{"formula": "HfTiGe2Si2", "sg": "F222", "case": "(110) surface, 6.5 Å film", "xc": "PBE", "surface formation energy [J m-2]": 1.47}
{"formula": "(11-20)-oriented TaPbS2 surface", "sg": "#194", "case": "slab thickness = 8.4 Å", "xc": "PBEsol", "remark": "doubtful: it includes the strain energy of another functional's geometry", "surface formation energy [J m-2]": 1.25}
{"formula": "(0 0 1)-oriented IrRu2NiGe2 surface", "sg": "#115", "case": "slab thickness = 6.2 Å", "xc": "PBE", "surface formation energy [J m-2]": 1.40}
{"formula": "(0 1 0)-oriented WMn2B4 surface", "sg": "#71", "case": "slab thickness = 7.7 Å", "xc": "PBEsol", "remark": "doubtful: it includes the strain energy of another functional's geometry", "surface formation energy [J m-2]": 3.63}
{"formula": "hexagonal Mn3Ga", "sg": "P63/mmc", "case": "(0001) surface, 4.2 Å film", "xc": "PBEsol", "remark": "doubtful: it includes the strain energy of another functional's geometry", "surface formation energy [J m-2]": 2.14}
{"formula": "(1 1 0)-oriented fluorite-type cobalt disilicide surface", "sg": "#225", "case": "slab thickness = 9.4 Å", "xc": "PBE", "remark": "doubtful: it includes the strain energy of another functional's geometry", "surface formation energy [J m-2]": 1.78}
{"formula": "(11-20)-oriented ordered InP0.5Sb0.5 surface", "sg": "#166", "case": "slab thickness = 8.0 Å", "xc": "rev-vdW-DF2", "remark": "doubtful: it includes the strain energy of another functional's geometry", "surface formation energy [J m-2]": 0.64}
{"formula": "(1 1 1)-oriented L12 NiAu3 surface", "sg": "#221", "case": "slab thickness = 9.1 Å", "xc": "PBE", "remark": "doubtful: it includes the strain energy of another functional's geometry", "surface formation energy [J m-2]": 0.76}